First-principles data

formula & symmetry & system & method & remark & result \\
\hline
a parallel bilayer of ZrSe2 on GaSe midway between AbbA BcA and AbbA CaB stacking & - & sites lettered from the bottom, anions in capitals, strained to a common lattice & optB86b-vdW & not checked against measurements & electrostatic potential difference (vacuum above minus vacuum below) -77.0 mV \\
Nb-substituted InGaZnO$_{4}$ (R3m, 11.1% of the In sublattice, 1.4×10²¹ cm⁻³) & - & periodically doped crystal, Ga and Zn segregated by layer, neutral dopants in a C$_{s}$ configuration, cell held at the pristine r2SCAN size and shape, no spin-orbit interaction & TASK on r2SCAN geometries & not checked against measurements; another form is close in energy, and other methods may prefer it; dopant states pin the Fermi level, so the carrier count is an estimate & mean energy of the minority-spin Nb d level in the conduction band (above the valence band edge) 4.93 eV; bottom of the minority-spin Nb d level in the conduction band (above the valence band edge) 4.45 eV; top of the minority-spin Nb d level in the conduction band (above the valence band edge) 5.61 eV; occupancy f of the Nb-d level in the CB (minority spin) 0.0 %; share on Nb of the minority-spin Nb d level in the conduction band 62 % \\
TiSi & #62 & F interstitial defect, ground-state configuration, F adjacent to 4 Ti and 4 Si & DFT-r2SCAN & - & ħω_min of the three F normal modes (frozen host) 44 meV; intermediate ħω of the three localized F modes in a rigid host lattice 45 meV; vibrational quantum hν of F in a rigid host (stiffest of three modes) 49 meV \\
ligand dissociation step on Al-terminated gamma-TiAl(110) (Al(CH$_{3}$CH(CH$_{2}$)CH$_{3}$)(CH$_{3}$)* → Al(CH$_{3}$)* + CH$_{3}$CH(CH$_{2}$)CH$_{3}$*) & - & - & rev-vdW-DF2 & this method puts whole depositions too far uphill & surface reaction energy ΔE, each adsorbate in its own cell -0.06 eV \\
amorphous InGaZnO4 (cooled at 3 K/ps) & - & O atom (neighbours Zn at 2.05 Å (which has 5 O), In at 2.10 Å (5 O), Zn at 2.14 Å (6 O), In at 2.45 Å (5 O); 2.91 Å from the defect) at an O vacancy (charge +1; the missing O was bonded to 3 In; nearest metals In at 1.8 Å, In at 2.3 Å, In at 2.4 Å, Ga at 2.9 Å and Ga at 3.5 Å) & HSE06 on r2SCAN geometries & a learned potential made the glass; it may ionize in a larger cell; this form is never the stable one in HSE06 & s contribution to the local spin moment in the PAW sphere 0.011 electrons; p-orbital spin population in the atom's PAW sphere 0.075 electrons \\
alpha-Al2O3 & R-3c & As on O's site, charge -1 & DFT-r2SCAN & such values missed their lab check & ΔE$_{B}$(O 1s) relative to the perfect crystal (initial state, mean of 2 atoms 2.8 Å from the defect centre, 3rd highest value among 3 kinds of site there) -0.97 eV; initial-state O 1s BE shift vs. pristine bulk (2-atom average, 2.8 Å from defect center, 2nd highest value of 3 site types there) -0.89 eV; mean initial-state O 1s core-level shift (ΔBE) from the perfect lattice for 2 atoms in the shell 2.8 Å from the defect center, highest in value of the shell's 3 environments -0.64 eV; O 1s BE(defective) − BE(pristine), initial state only, 2-atom mean for the lower-valued of 2 kinds of site at 2.9 Å from the defect centre -0.56 eV; initial-state ΔE$_{B}$(O 1s) w.r.t. perfect crystal (avg. of 2 atoms at r = 2.9 Å from defect center, higher-valued of 2 site types at this r) -0.43 eV; initial-state O 1s core-level binding energy shift relative to the pristine crystal for an atom 3.0 Å from the defect center -0.39 eV \\
the gas-phase reaction Rh(EtCp)(cod) + H2 → RhH(cod) + EtCpH & - & cod: 1,5-cyclooctadiene & transition-state theory on r2SCAN-D4//PBE0-D3(BJ) & not checked against measurements; the saddle lies below the separated products; oxidative addition wasn't searched & log10 of the rate per molecule in s⁻¹ at a co-reactant partial pressure of 100 Pa and 200 °C -11.9; log10 of the rate per molecule in s⁻¹ at a co-reactant partial pressure of 100 Pa and 300 °C -8.4; log10 of the rate per molecule in s⁻¹ at a co-reactant partial pressure of 100 Pa and 400 °C -6.5 \\
RhF/RhAl(110) with mixed Al/Rh termination & - & - & rev-vdW-DF2 & this method missed its lab check & energy of formation from Rh(s), HF(g) and H$_{2}$(g) 0.75 eV \\
the reaction SiClF2* → SiF2* + Cl* on Si-terminated C49-TiSi2(021) (axes a < c < b) & - & - & optB88-vdW//rev-vdW-DF2 & the same calculation in rev-vdW-DF2 missed its lab check; no saddle was found on the path & energy barrier of the proposed pathway from the adsorbed reactant 0.38 eV \\
interstitial Y atom in amorphous hydrogenated silicon carbonitride, a-SiCN:H, containing 39 at.% H & - & net charge +1, Fermi energy at midgap, cell average over ground-state sites & DFT-r2SCAN & not checked against measurements; the glass is a bond-switching model & E$_{sol}$ vs. bulk Y -0.92 eV; E$_{sol}$ (ref. free Y atom) -5.03 eV \\
Cu & #225 & cleavage through a sheet of S on Cu sites in the (111) plane, Γ_S = 4.52 nm⁻² (1 per 4 primitive 2D cells), cell charge q = 0, cleaved between atomic planes spaced by 2.06 Å & DFT-r2SCAN & - & tensile stress across the cleavage plane when rigidly opened by 0.25 Å 12.9 GPa; tensile stress across the cleavage plane when rigidly opened by 0.45 Å 15.1 GPa; tensile stress across the cleavage plane when rigidly opened by 0.65 Å 14.4 GPa; tensile stress across the cleavage plane when rigidly opened by 0.9 Å 12.0 GPa; tensile stress across the cleavage plane when rigidly opened by 1.4 Å 7.20 GPa; tensile stress across the cleavage plane when rigidly opened by 2.2 Å 2.72 GPa \\
clean (100) surface of TiN & - & (2,4-dimethylpentadienyl)(ethylcyclopentadienyl)ruthenium adsorbed on a full inhibitor layer of butylphosphonic acid (bound by BuPO3H2 → PC4H10O3* + ½ H2; 5.6 per nm²), less one molecule per cell,, 1.78 nm² periodic slab, gas held at 10 Pa & transition-state theory on rev-vdW-DF2//r2SCAN+rVV10 & not checked against measurements; with estimated vibrations & log10 of the equilibrium fractional coverage of the molecular (non-dissociated) precursor state at 250 °C, ignoring its reactions -10.0 \\